Simulation summary

In experiments on YB2 (P6/mmm), the density is 5.07 g/cm³ (AlB2 type, X-ray density).
Q: What does PBEsol give for AlB2-type YB$_2$ (space group P6/mmm)?
A: The D$_{calc}$ is 5.17 g/cm3 and the total DOS at the Fermi energy is 0.33 per eV per atom.

Q: What does r2SCAN give for orthorhombic SrGa (space group Cmcm)?
A: The D$_{calc}$ is 4.18 g/cm3, the decomposition energy (negative if stable) is 24 meV per atom, the cohesive energy is 2.79 eV per atom and the total DOS at the Fermi energy is 0.80 per eV per atom.

Q: What does r2SCAN+D4 give for trigonal Bi$_2$Ge$_2$Sb$_2$Se$_3$ (space group P$\bar{3}$m1)?
A: The D$_{calc}$ is 6.53 g/cm3 and the total DOS at the Fermi energy is 0.008 per eV per atom.

Q: What does r2SCAN+U give for monoclinic Li$_2$NiO$_3$ (space group C2/m)?
A: The D$_{calc}$ is 4.24 g/cm3.

Experimentally, YSi2 (P6/mmm) has a density of 4.265 g/cm³ (hexagonal, X-ray).
Task: estimate the r2SCAN result for hexagonal YSi$_2$ (space group P6/mmm).
Answer: D$_{calc}$ 4.20 g/cm3, decomposition energy (negative if stable) 94 meV per atom, cohesive energy 5.03 eV per atom and total DOS at the Fermi energy 0.61 per eV per atom

Task: estimate the r2SCAN+rVV10 result for trigonal Sc$_2$CBr$_2$ (space group P$\bar{3}$m1).
Answer: D$_{calc}$ 4.37 g/cm3, decomposition energy (negative if stable) -56 meV per atom and cohesive energy 5.35 eV per atom

Task: estimate the r2SCAN+rVV10 result for orthorhombic CsLi$_2$Cl$_3$ (space group Pbcn).
Answer: D$_{calc}$ 2.78 g/cm3, decomposition energy (negative if stable) 1 meV per atom and cohesive energy 3.52 eV per atom

Task: estimate the r2SCAN result for tetragonal HfCuGe$_2$ (space group P4/nmm).
Answer: D$_{calc}$ 9.96 g/cm3, decomposition energy (negative if stable) -3 meV per atom, cohesive energy 4.92 eV per atom and total DOS at the Fermi energy 0.36 per eV per atom

Task: estimate the PBEsol result for hexagonal CaPd$_3$Zn$_2$ (space group P6/mmm).
Answer: D$_{calc}$ 7.84 g/cm3 and total DOS at the Fermi energy 0.30 per eV per atom

Task: estimate the r2SCAN result for trigonal Zr$_2$TiN$_3$ (space group P$\bar{3}$m1).
Answer: D$_{calc}$ 6.72 g/cm3, decomposition energy (negative if stable) 44 meV per atom, cohesive energy 6.97 eV per atom and total DOS at the Fermi energy 0.35 per eV per atom

Task: estimate the r2SCAN result for trigonal Zr$_6$N (space group P$\bar{3}$1m).
Answer: D$_{calc}$ 6.43 g/cm3, decomposition energy (negative if stable) 18 meV per atom, cohesive energy 6.14 eV per atom and total DOS at the Fermi energy 0.84 per eV per atom

Task: estimate the r2SCAN result for ZnIn2SnN4 (space group Pmn21).
Answer: D$_{calc}$ 6.72 g/cm3, decomposition energy (negative if stable) 6 meV per atom and cohesive energy 3.67 eV per atom

Task: estimate the r2SCAN+rVV10 result for TaOIBr (space group C2/m).
Answer: D$_{calc}$ 6.67 g/cm3, decomposition energy (negative if stable) 8 meV per atom and cohesive energy 5.16 eV per atom

Q: What does r2SCAN give for Na2Nb2Si3O12 (space group P213)?
A: The D$_{calc}$ is 3.24 g/cm3 and the cohesive energy is 6.15 eV per atom.

Q: What does r2SCAN give for trigonal Cs$_3$BaSbTe (space group P3m1)?
A: The D$_{calc}$ is 4.54 g/cm3, the decomposition energy (negative if stable) is 57 meV per atom and the cohesive energy is 2.55 eV per atom.

Task: estimate the r2SCAN+rVV10 result for orthorhombic SnRuSe (space group Pmn2$_1$).
Answer: D$_{calc}$ 8.52 g/cm3, decomposition energy (negative if stable) 18 meV per atom and cohesive energy 4.61 eV per atom

Q: What does r2SCAN give for NaSnTa2S4 (space group P3m1)?
A: The D$_{calc}$ is 6.75 g/cm3, the cohesive energy is 5.16 eV per atom and the total DOS at the Fermi energy is 0.20 per eV per atom.

Task: estimate the r2SCAN+rVV10 result for orthorhombic CsLiThSe$_3$ (space group Cmcm).
Answer: D$_{calc}$ 5.41 g/cm3, decomposition energy (negative if stable) -23 meV per atom and cohesive energy 4.64 eV per atom

Task: estimate the r2SCAN+rVV10 result for tetragonal RbAg$_2$PS$_4$ (space group I$\bar{4}$2m).
Answer: D$_{calc}$ 4.20 g/cm3, decomposition energy (negative if stable) -15 meV per atom and cohesive energy 3.47 eV per atom

Q: What does r2SCAN+D4 give for monoclinic SbSCl (space group Pm)?
A: The D$_{calc}$ is 3.62 g/cm3 and the decomposition energy (negative if stable) is 78 meV per atom.

Q: What does r2SCAN give for orthorhombic ScZr$_2$Se$_4$ (space group Cmmm)?
A: The D$_{calc}$ is 5.71 g/cm3, the decomposition energy (negative if stable) is 89 meV per atom, the cohesive energy is 5.27 eV per atom and the total DOS at the Fermi energy is 0.50 per eV per atom.

Experimentally, ZnIn2S4 (layered hexagonal) has a density of 4.38 g/cm³.
Q: What does r2SCAN+rVV10 give for ZnIn2S4 (space group P63mc)?
A: The D$_{calc}$ is 4.42 g/cm3, the decomposition energy (negative if stable) is 79 meV per atom and the cohesive energy is 3.51 eV per atom.

Task: estimate the r2SCAN+rVV10 result for rhombohedral Ba$_2$P (space group R$\bar{3}$m).
Answer: D$_{calc}$ 3.39 g/cm3, cohesive energy 3.69 eV per atom and total DOS at the Fermi energy 0.48 per eV per atom

Task: estimate the r2SCAN+rVV10 result for tetragonal BaNbN$_2$ (space group P4/nmm).
Answer: D$_{calc}$ 6.33 g/cm3, decomposition energy (negative if stable) 122 meV per atom, cohesive energy 5.86 eV per atom and total DOS at the Fermi energy 0.62 per eV per atom